Calculated properties

Q: What does HSE06 give for the ($\mathrm{Cu_{i}}$ + $\mathrm{Al_{Si}}$) complex in alpha-quartz SiO$_{2}$ (#154) (charge +1, spin 1/2, about C1 symmetry, nucleus: O with 2 Si at 1.68 Å and 1 Cu at 1.92 Å, 1.92 Å from the atom with the most spin)?
A: The N$_{p}$↑ − N$_{p}$↓ in the atom's PAW sphere is 0.027 electrons.

Task: estimate the HSE06 result for $\mathrm{Fe_{Si}}$ in β-Si$_{3}$N$_{4}$ (charge 0, spin 2, about Cs symmetry, nucleus: N with 2 Si at 1.73 Å and 1 Fe at 1.83 Å, 1.83 Å from the atom with the most spin) (remark: the ground state is unsure).
Answer: N$_{p}$↑ − N$_{p}$↓ in the atom's PAW sphere 0.057 electrons